TiSi2-type RuAl2(100) surface, thickness t = 8.2 Å by r2SCAN meta-GGA → work function 4.66 eV
tetragonal Zr4PtGa(100) surface (I422), thickness t = 10.0 Å by rev-vdW-DF2 → work function 3.47 eV
tetragonal Hf2IrSi2(100) surface (P4/mbm), thickness t = 6.2 Å by HSE06 hybrid DFT → work function 4.17 eV
orthorhombic Hf2CuSi4(001) surface (Cmcm), thickness t = 5.5 Å by DFT (PBEsol) → work function 4.41 eV